Calculated properties

PET-OMat-S (machine-learned potential) predicts that orthorhombic ordered Ga₀.₅Al₀.₅N [Pmn2₁] ((001) plane strained biaxially by -3%) has a volume of 10.7 Å³/atom.

HISS gives orthorhombic Fr₃CsPt₂H₄ [Amm2] ((100) plane strained biaxially by -1.5%) a volume of 26.8 Å³/atom.